With PBEsol, we obtain for CoAl6Ge2 in P-6 an atomic volume of 16 Å^3/atom.